## magnesium manganese titanium nitride (Mg$_3$Mn$_2$Ti$_5$N$_{10}$) (space group P2$_1$/m)
r2SCAN results
shear modulus G: 146 GPa
elastic modulus (E): 356 GPa

## pyrochlore O$_7$Os$_2$Y$_2$
r2SCAN results
shear modulus G: 92 GPa
elastic modulus (E): 242 GPa